Calculated properties

- BiFe2O6Ru (R3): CHGNet 0.3.0 (machine-learned potential) shear modulus (Hill average) 29.01 GPa, Young's modulus (Hill average) 79.14 GPa, elastic constant C11 171.3 GPa, elastic constant C12 105.1 GPa, elastic constant C13 75.52 GPa, elastic constant C33 91.84 GPa